DFT results

When SnPdNiLaSb (P4/nmm) is calculated with DFT (r2SCAN), the average Bader volume of La is 22.8 Å^3, the average Bader volume of Ni is 15.2 Å^3, the average Bader volume of Pd is 22.6 Å^3, the average Bader volume of Sn is 22.2 Å^3 and the average Bader volume of Sb is 24.5 Å^3.